Computed values

ZnAg5Cs5As4 (P2/m) / r2SCAN meta-GGA / formation energy from the elements -0.4 eV per atom
CsNa2YBi2 (P-3m1) / r2SCAN meta-GGA / theoretical density 5.26 g/cm3 / formation energy ΔE_cp relative to the most competing phases 117 meV/atom / cohesive energy (E_coh) 2.55 eV per atom
NbLi3O3 (P2_1/c) / r2SCAN meta-GGA / formation energy from the elements -2.3 eV per atom
Fe2ScSi2 (I4/mmm) / r2SCAN meta-GGA / magnetic moment per atom 1.0 Bohr magnetons per atom